DFT results

amorphous multicomponent oxide with In, Ga and Zn cations in a mole ratio of 2:1:3, Zn atom (neighbours O at 1.88, 1.93 and 2.03 Å; H at 1.66 Å; nearest metal Zn at 2.66 Å; 1.66 Å from the defect) at interstitial H (charge -1; as H on metal; nearest metals Zn at 1.7 Å, Zn at 1.8 Å, Zn at 1.9 Å, Ga at 3.5 Å and In at 3.5 Å); DFT-r2SCAN (remark: not checked against measurements; a learned potential made the glass; usually not the lowest form at this charge; includes a lasting rearrangement of the glass; without the cell's charged background, about 0.2 eV higher per unit of positive charge; with the core hole its sign may differ); initial-state Zn 1s binding-energy shift (relative to its element's mean in the defect-free film): 0.07 eV; initial-state Zn 1s binding-energy shift (relative to the same atom without the defect): 0.17 eV
Ni(PF₃)₄ on the mixed nickel/silicon-terminated NiSi (111) surface; optB88-vdW//rev-vdW-DF2 (remark: the same calculation in rev-vdW-DF2 missed its lab check on binding energies); harmonic free energy of adsorption at 10 Pa (200 °C): 0.58 eV